First-principles data

compound & system & functional & remark & result \\
\hline
SiBr₂CH₃ on Si-terminated hexagonal MoSi₂(101̄1) & - & RPBE//rev-vdW-DF2 & the same calculation in rev-vdW-DF2 missed its lab check; some starts fell apart, so it may be short-lived & E_form using CH₄, SiH₄, HBr and H₂ gases as references -1.17 eV \\
CH₂CH₂OH(ads) on Ru(0001) precovered with cyclopentadienyl (Cp) groups at 1.9 per nm² & slab area 1.59 × 10⁻¹⁴ cm² per cell & optB88-vdW//rev-vdW-DF2 & the same calculation in rev-vdW-DF2 missed its lab check on clean surfaces & formation energy w.r.t. CH₄(g) + H₂O(g) + H₂(g) 1.36 eV \\
Co(iPr-dad) adsorbed on Co/Si-terminated CoSi(100) precovered with 15.4 Si per nm² & 1.56 nm² cell, iPr-dad: 1,4-diisopropyl-1,4-diazabutadiene & optB88-vdW//rev-vdW-DF2 & the same calculation in rev-vdW-DF2 missed its lab check on clean surfaces; the surface itself rearranges; the layer rearranges into a higher form than its reference, and a lower one may exist; the layer is metastable & energy of formation from Co(s), CH₄(g), NH₃(g) and H₂(g) 5.02 eV; adsorption energy difference from the bare surface (positive if weaker) -0.64 eV \\
OH adsorbed on Si-terminated PtSi(011) (axes b < a < c) precovered with 15.8 Si per nm² & 1.58 nm² cell & optB88-vdW//rev-vdW-DF2 & the same calculation in rev-vdW-DF2 missed its lab check on clean surfaces; the surface itself rearranges; the layer rearranges into a lower form than its reference; the search may have missed a lower arrangement of the layer & energy of formation from H₂O(g) and H₂(g) -1.50 eV; adsorption energy difference from the bare surface (positive if weaker) 0.01 eV \\
Ir(CH2CCH2) adsorbed on Ir(111) precovered with 5.8 N per nm² & 1.03 nm² cell & r²SCAN+rVV10//rev-vdW-DF2 & the same calculation in rev-vdW-DF2 missed its lab check on clean surfaces & E_form (ref. Ir(s), CH₄(g), H₂(g)) 5.22 eV; adsorption energy difference from the bare surface (positive if weaker) 1.23 eV \\
Pt on Si's site near the interface of pseudomorphic Si0.75Ge0.25 on Si(001) & 2.1 Å into the Si0.75Ge0.25 from interface 1, at a site bonded to 4 Si, Fermi level at the VBM of Si0.75Ge0.25, against fcc Pt and Si & r²SCAN & one site in one model; not checked against measurements & E^f (q = +1) 0.26 eV; E^f (q = 0) 0.20 eV; E^f (q = -1) 0.66 eV; E^f (q = -2) 1.36 eV \\
an As vacancy near the interface of Al2O3 on As-terminated In0.5Ga0.5As(001) & 1.1 Å into the In0.5Ga0.5As from interface 1, the upper As-terminated (001) face of In0.5Ga0.5As against Al2O3, at a site bonded to 1 Al + 1 Ga + 1 In, Fermi level at the VBM of In0.5Ga0.5As, against grey As & HISS & one site in one model; a charge may be bound only by the small cell; not checked against measurements & E^f (q = 0) 1.87 eV \\
N on O's site near the interface of amorphous SiO2 on amorphous InGaZnO4 & 1.3 Å into the amorphous InGaZnO4 from interface 1, at a site bonded to 1 Ga + 2 In, Fermi level at the VBM of amorphous InGaZnO4, against N2 molecules and O2 molecules & HSE06 & one site in one model; includes a wider rearrangement of the stack; not converged with the cell's size; not checked against measurements & E^f (q = +3) -0.48 eV; E^f (q = +2) 1.35 eV \\
AlH(CH₃) adsorbate on the Al₃Sc(111) slab with mixed Al–Sc termination and a pre-existing Br adlayer of 8.6 atoms/nm² & slab area 1.16 × 10⁻¹⁴ cm² per cell & optB88-vdW//rev-vdW-DF2 & the same calculation in rev-vdW-DF2 missed its lab check on clean surfaces; an adsorbed state may be short-lived & formation energy from bulk Al and gaseous CH₄ 0.34 eV; adsorption energy difference from the bare surface (positive if weaker) 0.79 eV \\
an O vacancy near the interface of amorphous La2O3 on amorphous HfO2 & 2.3 Å into the amorphous La2O3 from interface 1, at a site bonded to 4 La, Fermi level at the VBM of amorphous La2O3, against O2 molecules & HSE06 & one site in one model; includes a wider rearrangement of the stack; a lower structure may be missing; not checked against measurements & E^f (q = +2) -1.68 eV \\
CHOH adsorbed on the Mo(110) surface with 2.3 preadsorbed acetylacetonate ligands per nm² & 1.75 nm² cell, acac: acetylacetonate & r²SCAN+rVV10//rev-vdW-DF2 & the same calculation in rev-vdW-DF2 missed its lab check on clean surfaces; the layer has a lower arrangement that the search missed & formation energy w.r.t. CH₄(g) + H₂O(g) + H₂(g) 1.16 eV \\
an Al vacancy near the interface of pseudomorphic Al0.25Ga0.75N on GaN(0001) & 6.1 Å into the Al0.25Ga0.75N from interface 2, the N face, (000-1), of GaN against Al0.25Ga0.75N, at a site bonded to 4 N, Fermi level at the VBM of GaN, against fcc Al & r²SCAN & one site in one model; not checked against measurements & E^f (q = 0) 9.37 eV; E^f (q = -1) 10.27 eV; E^f (q = -2) 11.57 eV; E^f (q = -3) 13.17 eV \\
NiHCl adsorbate on Ni₂Al₃(101̄1), Al-terminated & - & r²SCAN+rVV10//rev-vdW-DF2 & the same calculation in rev-vdW-DF2 missed its lab check & formation energy from bulk Ni and gaseous HCl -2.81 eV \\
a Si vacancy near the interface of Al2O3 on Si(001) & 8.6 Å into the Si from interface 1, the upper (001) face of Si against Al2O3, at a site bonded to 4 Si, Fermi level at the VBM of Si, against Si & HISS & one site in one model; a nearby site is lower; a lower state of another sort isn't counted; not checked against measurements & E^f (q = +2) 4.33 eV; E^f (q = +1) 4.15 eV; E^f (q = 0) 4.66 eV \\
N on O's site in amorphous Ga-Zn oxide (Ga:Zn = 1:1) & at an O site originally bonded to Ga at 1.86 Å, Ga at 1.87 Å, Zn at 1.93 Å, Fermi level at the conduction band minimum, against ½N2 and ½O2 & HSE06 (relaxed in HSE06) & a learned potential made the glass; not checked against measurements, and a related check on crystals missed; one site in one model & defect formation energy E^f[X^q] for q = +1 6.68 eV; defect formation energy E^f[X^q] for q = 0 4.59 eV; defect formation energy E^f[X^q] for q = -1 3.28 eV \\
near-interfacial O_i defect in an a-ZrO₂/a-Al₂O₃ stack & 5.5 Å into amorphous Al₂O₃ from interface 1, bonded to 2 Al + 1 O at charge 0 and to 4 Al at charge -2, E_F at the VBM of amorphous ZrO₂, relative to O₂ molecules & r²SCAN & one site in one model; includes a wider rearrangement of the stack; not converged with the cell's size; not checked against measurements & E^f (q = 0) 1.25 eV \\